formula, system, functional, remark, result
(2×1)-reconstructed Si0.5Ge0.5(100) surface with each dimer atom terminated by one hydrogen atom, "etch step (*Si)SiH3 → *SiH + SiH2(g) (SiH2 leaving; once the site has reacted with 2 H2), Si with initial-state bonds to H at 1.48, 1.49 and 1.49 Å and to Si at 2.35 Å, 1.48 Å and 2.35 Å bonds cleaving, in a 1.22 nm² cell", r²SCAN+rVV10, this method missed its lab check on barriers; a lower path may exist; may include the relief of strain in an etched pit; no saddle was found; one random arrangement of the alloy, activation barrier 2.84 eV
hydroxylated α-Al2O3(0001) (15.3 bridging OH nm⁻²), "reaction O-H* + (O)2Ta(NtBu)(NEt2)* → (O)3Ta(NtBu)* + HNEt2 (later ligand exchange; following O-H* + Ta(NtBu)(NEt2)3 → O-Ta(NtBu)(NEt2)2* + HNEt2 and then O-H* + O-Ta(NtBu)(NEt2)2* → (O)2Ta(NtBu)(NEt2)* + HNEt2; the grafted Ta is bonded to two O and one OH of the surface), simulation cell of area 1.37 nm²", RPBE//r²SCAN+rVV10, r2SCAN+rVV10 missed its lab check on barriers, energy barrier 0.25 eV; reverse activation energy relative to the adsorbed products 0.68 eV; effective barrier with desorption included (largest climb from any state to a later one along the reaction path) 0.25 eV
"ZnO(10-10) (wurtzite, P6_3mc, clean surface)", "etch step *OH + *OH → *O + H2O(g) (H2O forming from OH and a neighbouring OH; once the site has reacted with 2 HBr), in-plane cell area of 1.34 nm²", r²SCAN+rVV10, not checked against measurements; the initial surface may have a lower form, activation barrier 2.05 eV; reverse activation energy relative to the adsorbed products 0.84 eV
amorphous InGaZnO4, "reaction In-O + NH3 → In-NH2 + H-O of one molecule with one In-O bond, at one 2.13 Å bond picked as typical, with the attacked In bonded to 5 O, and the leaving O to 1 Ga, 2 Zn and 1 In at angles of 110°, 114° and 116° to the bond", PBE0-D3(BJ) on r²SCAN+rVV10 geometries, "barely checked against measurements; a learned potential made the glass; other bonds change too; probably about 0.2 eV too low, to judge by coupled cluster on molecules; the search is unsure in glasses with a metal; includes the molecule's move from another atom, where it may react more easily", E_TS − E(lowest state of the molecule beside the bond) 1.93 eV
"Cl/NH-terminated β-Si3N4(0001) (6.0 Cl/nm², 6.0 NH/nm²)", "etch step (*N)2(*NH)SiCl + HCl(g) + H2O(g) → (*N)2SiCl2···*NH2 + H2O(g) (HCl adding across the Si-N back bond (to *NH), with H2O as the proton's relay), in-plane cell area of 1.50 nm²", HSE06-D3(BJ)//r²SCAN+rVV10 with a CCSD(T) cluster correction, r2SCAN+rVV10 missed its lab check on barriers; a higher saddle may lie on the way; a lower path may exist, "forward barrier from the adsorbed state 2.20 eV; barrier height relative to the separated reactants 1.71 eV; reverse activation energy from an intermediate 0.57 eV; effective barrier (largest energy rise from an earlier to a later state along the pathway, including desorption) 2.37 eV"
"Si(100)-(2×1) fully terminated by H–Si–Si–OH dimers, all oriented the same way along the row", "reaction O-H* + O-Ta(NMe2)4* → (O)2Ta(NMe2)3* + HNMe2 (later ligand exchange; following O-H* + Ta(NMe2)5 → O-Ta(NMe2)4* + HNMe2; the grafted Ta is bonded to one O of the surface), simulation cell of area 1.18 nm²", HSE06-D3(BJ)//r²SCAN+rVV10, r2SCAN+rVV10 missed its lab check on barriers; may be largely strain, energy barrier 0.43 eV; reverse activation energy relative to the adsorbed products 0.85 eV; effective barrier with desorption included (largest climb from any state to a later one along the reaction path) 0.43 eV
H-terminated Ge(110) (one H per surface Ge atom), "etch step (*Ge)(*GeH)2Ge• + CF4(g) → (*Ge)(*GeH)2GeF + CF3(g) (the dangling bond taking F from CF4), in-plane cell area of 1.36 nm²", HSE06-D3(BJ)//r²SCAN+rVV10, this method missed its lab check on barriers; semilocal DFT tends to lower or remove radicals' barriers, "forward barrier from the adsorbed state 1.74 eV; barrier height relative to the separated reactants 1.62 eV; reverse activation energy relative to the adsorbed products 1.03 eV; effective barrier (largest energy rise from an earlier to a later state along the pathway, including desorption) 1.74 eV"
hydroxylated m-HfO2(-111) surface bearing 2.3 terminal and 2.3 bridging OH plus 2.3 H2O per nm², "reaction O-H* + InMe3 → O-InMe2* + CH4 (first ligand exchange), surface supercell of 1.31 nm²", ωB97M-V//r²SCAN+rVV10, r2SCAN+rVV10 missed its lab check on barriers; other bonds change too, "E_a (relative to the adsorbed state) 0.74 eV; overall reaction barrier, maximum energy rise from any state to a subsequent state, including product desorption 0.74 eV"
bare ZrO2(-111) (monoclinic), "reaction GaMe3 → GaMe2* + Me* (dissociative adsorption), simulation cell of area 1.33 nm²", rev-vdW-DF2//r²SCAN+rVV10, r2SCAN+rVV10 missed its lab check on barriers; the saddle may be that of another motion, "forward barrier from the adsorbed state 0.45 eV; E_TS relative to the separated reactants -0.78 eV; activation energy of the backward reaction 0.09 eV; overall reaction barrier, taken as the largest uphill energy difference from any earlier to any later state 0.45 eV"
clean GaP(110) surface, "etch step (*P)2(*PH)GaCl → the surface without it + GaCl(g) (GaCl leaving; once the site has reacted with 1 HCl), cell area 1.25 nm²", r²SCAN+rVV10, not checked against measurements; a spin crossing wasn't calculated; a structure isn't fully relaxed; it's only for a move to another site; its electronic state is in doubt; the saddle may be that of another motion, activation energy E_a 3.16 eV; reverse activation energy from the adsorbed products 1.15 eV
α-AlF3(01-12) at the pentacoordinated surface site, "ligand transfer F* + SOCl2 → Cl* + SOFCl, which hands Cl to a top Al atom (originally bonded to 5 F), cell area 1.92 nm²", HSE06-D3(BJ)//r²SCAN+rVV10, r2SCAN+rVV10 missed its lab check on barriers; a higher saddle may lie on the way; a lower path may exist; the barrier may be largely the molecule's release from another site, "activation energy E_a, referenced to the adsorbed state 1.75 eV; TS energy relative to separated reactants 0.29 eV; reverse activation energy from the adsorbed products 0.20 eV"
a-SiO2 (4.1 OH/nm²), "etch step (*O)SiF3 + HCl(g) + NH3(g) → *OH + NH3(g) + SiClF3(g) (HCl breaking the last Si-O back bond, with NH3 as the proton's relay; once the site has reacted with 2 HF), Si site with initial Si-F bond lengths of 1.56, 1.57 and 1.57 Å and Si-O of 1.60 Å, cleavage of the 1.60 Å bond, 1.45 nm² surface cell", r²SCAN+rVV10, "this method missed its lab check on barriers; a barrierless path may exist; a higher saddle may lie on the way; a proton is already shared or passed in the adsorbed state; one patch of a glass that a learned potential made; one site of one small amorphous model; the saddle covers only a later part of the step; the surface is metastable, as it has a lower form", "forward barrier from the adsorbed state 1.33 eV; effective barrier (largest energy rise from an earlier to a later state along the pathway, including desorption) 2.20 eV"
amorphous GeS2, "reaction S-S + CH3OH → S-OCH3 + H-S of one molecule with one S-S bond, at the bond with the lowest transition state found", PBE0-D3(BJ) on r²SCAN+rVV10 geometries, "barely checked against measurements; a learned potential made the glass; probably about 0.2 eV too low, to judge by coupled cluster on molecules; a higher saddle may lie on the way", E_TS − E(lowest state of the molecule beside the bond) 2.46 eV
clean (2×2)-reconstructed GaAs(111)B surface, "reaction HCl(g) → Cl* + H* (dissociative adsorption) at two atoms of one trimer (bare As and bare As), surface supercell of 1.66 nm²", ωB97M-V//r²SCAN+rVV10, r2SCAN+rVV10 missed its lab check on barriers; a lower path may exist, E_a (relative to the adsorbed state) 1.59 eV; transition state energy with respect to the isolated reactants 1.31 eV; barrier for the reverse reaction 0.10 eV
"fluorinated β-Ga2O3(010), θ(F) = 11.6 nm⁻²", "ligand transfer F* + Si(CH3)3(NMe2) → NMe2* + SiF(CH3)3, which hands NMe2 to a top Ga atom (originally bonded to 3 F and 2 O), cell area 1.37 nm²", RPBE//r²SCAN+rVV10, "r2SCAN+rVV10 missed its lab check on barriers; the surface is metastable, as it has a lower form", "activation energy E_a, referenced to the adsorbed state 1.08 eV; TS energy relative to separated reactants 1.02 eV; reverse activation energy from the adsorbed products 0.64 eV"
a-CaMgSi2O6, "reaction Si-O + NH3 → Si-NH2 + H-O of one molecule with one Si-O bond, typical-bond average, N = 3", rev-vdW-DF2 on r²SCAN+rVV10 geometries, "barely checked against measurements; a learned potential made the glass; probably about 0.2 eV too low, to judge by coupled cluster on molecules; the search is unsure in glasses with a metal; includes the molecule's move from another atom, where it may react more easily", E_TS − E(lowest state of the molecule beside the bond) 0.93 eV
"sphalerite-type ZnS(110), clean surface", "etch step ClF3(g) → ClF2 (on 1 S and 1 Zn) + F (on 1 Zn) (ClF3 breaking its Cl-F bond), cell area 1.22 nm²", HSE06-D3(BJ)//r²SCAN+rVV10, not checked against measurements; a barrierless path may exist, "activation energy E_a, referenced to the adsorbed state 0.19 eV; TS energy relative to separated reactants -0.71 eV; reverse activation barrier, E_a,rev 0.57 eV"
otherwise H-saturated 3C-SiC(001)-2×1 slab, "reaction C2H4(g) → C2H4* (addition to dangling bonds; one C atom bonds to the bare site) at a bare Si atom, neighbouring Si atom carrying H, lateral cell area 1.52 nm²", r²SCAN+rVV10, this method missed its lab check on barriers, E_a (relative to the adsorbed state) 0.03 eV; transition state energy with respect to the isolated reactants -0.17 eV; barrier for the reverse reaction 0.71 eV; energetic span of the reaction path (largest rise from any state to a later one) 0.03 eV
Ir(111)-p(2×2)-O with 0.25 ML O in fcc hollow sites, "reaction Ru(EtCp)2 → Ru(EtCp)* + EtCp* (dissociative adsorption), surface supercell of 1.02 nm²", RPBE//r²SCAN+rVV10, r2SCAN+rVV10 missed its lab check on barriers; a higher saddle may lie on the way; a lower path may exist; the saddle covers only part of the step, activation energy (largest minimum-to-saddle rise) 1.33 eV; transition state energy with respect to the isolated reactants 1.81 eV; reverse barrier (largest rise from a minimum to a saddle) 0.33 eV; energetic span of the reaction path (largest rise from any state to a later one) 1.81 eV
CuCl (110), "ligand transfer Cl* + Hhfac → hfac* + HCl, which hands hfac to a top Cu atom (originally bonded to 3 Cl), cell area 1.60 nm²", r²SCAN+rVV10, "this method missed its lab check on barriers; a lower path may exist; no saddle was found; the product has a lower form; the whole slab distorted, so it may not be the real surface", "activation energy E_a, referenced to the adsorbed state 1.80 eV; overall activation energy with desorption included, taken as the largest climb from any state to a later one 1.80 eV"
Cl-covered Ta(110) (0.8 Cl atoms per nm² on the terrace), "etch step *TaO + *Cl → TaOCl(g) (the Ta is an adatom, and takes Cl from the terrace), cell area 1.23 nm²", RPBE//r²SCAN+rVV10, not checked against measurements, activation barrier from the start of the path 0.31 eV; reverse activation energy from the adsorbed products 0.25 eV
clean (001)-oriented slab of monoclinic WO3, "ligand transfer O* + SO2Cl2 → O-SO2Cl* + Cl*, which hands Cl to a top W atom (originally bonded to 5 O), cell area 1.08 nm²", HSE06-D3(BJ)//r²SCAN+rVV10, not checked against measurements, "activation energy E_a, referenced to the adsorbed state 2.39 eV; TS energy relative to separated reactants 1.54 eV; reverse activation barrier, E_a,rev 2.36 eV; effective barrier, defined as the largest rise from any state to a later state 2.39 eV"
otherwise clean InAs(001)-β2(2×4), "reaction AsH2C(CH3)3(g) + Cl* → AsHC(CH3)3* + HCl(g) (exchange with a surface group; the molecule's H atom bonds to the surface group's Cl atom, and the rest of the molecule stays on the surface) at a surface In atom at the trench's edge, a neighbouring As bears H, 2.96 nm² cell", HSE06-D3(BJ)//r²SCAN+rVV10, not checked against measurements; a lower path may exist; the saddle may be that of another motion, "E_a (relative to the adsorbed state) 1.37 eV; transition state energy with respect to the isolated reactants 0.06 eV; reverse activation energy from the adsorbed products 0.01 eV; overall reaction barrier, maximum energy rise from any state to a subsequent state, including product desorption 1.99 eV"
hydroxylated anatase TiO2(001) with 4.7×10¹⁴ cm⁻² terminal OH groups, "reaction OH* + NH3 → NH2* + H2O (surface group's replacement), surface supercell of 1.28 nm²", HSE06-D3(BJ)//r²SCAN+rVV10, not checked against measurements; a barrierless path may exist; the barrier may be largely the molecule's release from another site, "E_a (relative to the adsorbed state) 1.28 eV; transition state energy with respect to the isolated reactants 0.45 eV; reverse activation energy from the adsorbed products 0.12 eV; overall reaction barrier, maximum energy rise from any state to a subsequent state, including product desorption 1.57 eV"